Computed values

[HSE06] hexagonal FeB in P-6m2, under uniaxial strain of +0.75% in the [1-100] direction: DOS within ~0.2 eV of EF = 0.274 states/eV per atom, mean magnitude of the group velocity on the Fermi surface = 5.680 10⁵ m/s, elastic strain energy = 0.630 meV atom⁻¹, uniaxial stress σ (positive in tension) = 3.422 GPa
[rVV10] triclinic C₆H₁₆B₂Cl₄N₂ in P-1, +4.5% (001) biaxial strain: calculated smallest direct gap = 5.706 eV
[PBEsol] orthorhombic KU₂Se₆ in Immm (remark: doubtful: the k-mesh, or the interpolation on it, may be too coarse): net magnetization = 0.39 Bohr magnetons per atom
[MACE-MPA-0 (machine-learned potential)] CrPt9Cu2 in P4/mmm: K0 = 224 GPa
[PBEsol] monoclinic TiAl₅TaCr₂ in Cm: volume per atom = 14.5 Å³/atom
[SOGGA11-X] orthorhombic N₃Cl in Cmc2₁, at 4 GPa: calculated energy gap = 5.58 eV
[PET-MAD-S 1.6 (machine-learned potential)] tetragonal SrHfO₃: volume per atom = 13.7 Å³/atom
[LAK] orthorhombic Hf₄Ge₃Sn in Cmm2: DOS within ~0.2 eV of EF = 0.505 states/eV per atom
[PBEsol] tetragonal SrEuAu₄Sn₄ in P4mm: volume per atom = 24.2 Å³/atom
[DSH] CS2 in Cmce, +3% biaxial strain in the (010) plane: calculated energy gap = 6.09 eV
[r²SCAN] CsCrTe2 in R3m, +0.5% biaxial strain in the (0001) plane: average electron effective mass = 0.35 m₀
[HSE06] tetragonal SrNiSn₂Ge in I4mm: calculated energy gap = 0.00 eV
[B3PW91] trigonal In₄P₂AsSb in P3m1 (remark: doubtful: the run may have ended in a false, metastable or unconverged electronic or spin state): calculated smallest direct gap = 0.611 eV
[rev-vdW-DF2] monoclinic NbPt₂S₄Se₂ in C2/m: calculated energy gap = 0.00 eV
[sX-LDA] cubic BaSrHgSi in F-43m (remark: doubtful: the gap is so narrow that the bands may be crossed or inverted): calculated energy gap = 0.06 eV
[SevenNet-l3i5 (machine-learned potential)] Li2SrCrO4 in I-42m: K0 = 75 GPa
[HSE06] monoclinic Rb₂InGaAs₂O in Cm: smallest first-neighbour distance of rubidium = 3.089 Å, distance from Rb to its farthest first-shell neighbor = 3.124 Å
[r²SCAN] trigonal W₂Ge in P-31m: DOS within ~0.2 eV of EF = 0.438 states/eV per atom
[PBEsol] tetragonal FePtPdMn in I-4m2 (remark: not the ground state): calculated density = 12.46 g/cc, mean NN distance = 2.659 Å, a-axis lattice constant = 3.893 Å, c = 7.248 Å, avg. NN distance at the Mn site (12 neighbors) = 2.691 Å
[r2SCAN+D3(BJ)] monoclinic MoSe₂ in P2₁/m, -2.4% (001) biaxial strain: volume per atom = 20.8 Å³/atom
[HSE06+D3] orthorhombic CO₂ in Pnma: calculated smallest direct gap = 8.437 eV
[PET-OMat-S (machine-learned potential)] orthorhombic W₄IrPt₃ in Fmm2: volume per atom = 15.4 Å³/atom
[SevenNet-l3i5 (machine-learned potential)] CeSi in Pnma, +1.6% uniaxial strain along [010], other dimensions held: elastic strain energy = 1.697 meV atom⁻¹, uniaxial stress σ (positive in tension) = 1.443 GPa
[HSE06] orthorhombic ZrTiSi₃ in Cmmm: ΔEf = -0.38 eV atom⁻¹